When C10H11Br3N4NiO in P-1 is calculated with r2SCAN+rVV10, the nearest-neighbour O–H distance is 0.98 Å, the nearest-neighbour N–H distance is 1.04 Å, the nearest-neighbour C–H distance is 1.08 Å, the nearest-neighbour C–N distance is 1.28 Å, the nearest-neighbour C–Br distance is 1.85 Å and the nearest-neighbour Ni–N distance is 2.00 Å.
When HfCrGe in Pnma is calculated with DFT-r2SCAN, the nearest-neighbour Cr–Ge distance is 2.55 Å and the nearest-neighbour Hf–Ge distance is 2.73 Å.
When Co2Ga4RuY in R-3m is calculated with DFT-r2SCAN, the nearest-neighbour Co–Ga distance is 2.45 Å, the nearest-neighbour Ru–Ga distance is 2.52 Å and the nearest-neighbour Y–Ga distance is 2.97 Å.
We ran DFT-r2SCAN on BiPd15Zn4 in P4/mmm and found that its nearest-neighbour Pd–Zn distance is 2.70 Å, its nearest-neighbour spacing d(Pd–Pd) is 2.71 Å and its nearest-neighbour Pd–Bi distance is 2.81 Å.
We ran r2SCAN+rVV10 on CdNp2Rb2Se6 in C2/m and found that its nearest-neighbour Np–Se distance is 2.83 Å, its nearest-neighbour Cd–Se distance is 2.84 Å and its nearest-neighbour Rb–Se distance is 3.41 Å.
When At2SeSr2 in P-3m1 is calculated with r2SCAN+rVV10, the nearest-neighbour Sr–Se distance is 3.17 Å and the nearest-neighbour Sr–At distance is 3.34 Å.
We ran DFT-r2SCAN on AlMoV2 in P4/mmm and found that its nearest-neighbour V–Al distance is 2.66 Å and its nearest-neighbour V–Mo distance is 2.66 Å.
We ran r2SCAN+rVV10 on CuKLa2Se4 in Cmcm and found that its nearest-neighbour Cu–Se distance is 2.46 Å, its nearest-neighbour La–Se distance is 2.92 Å and its nearest-neighbour K–Se distance is 3.31 Å.